crystal, case, method, remark, result
InGaZnO₄ with an amorphous structure, "O atom (bonded to 3 Ga; 3.08 Å from the defect) at an O vacancy (charge +2; the missing O was bonded to 1 In, 1 Ga and 1 Zn; nearest metals In at 1.7 Å, Zn at 2.1 Å, Zn at 3.0 Å, Ga at 3.1 Å and Ga at 3.4 Å)", LAK on r²SCAN geometries, such values missed their lab check; a learned potential made the glass; includes a lasting rearrangement of the glass, oxygen-17 quadrupolar coupling C_Q 5.28 MHz
α-cristobalite SiO2(101) with 4.9 single silanols per nm², "C atom (in C5H13OSi; bonded to H, O and 2 C) of the adsorbed product of the step O-SiMe2(NMe2)* + iPrOH → O-SiMe2(OiPr)* + HNMe2 (earlier: SiMe2(NMe2)2 binds at O-H and loses NMe2 as HNMe2), coverage 0.61 per nm²", r²SCAN ΔSCF on r²SCAN+rVV10 geometries, "its lab check passed, but had no case like this; the product may have lower forms", C 1s XPS peak position on a binding-energy scale zeroed at the adsorbate-free surface's vacuum level and calibrated with one measured line 292.61 eV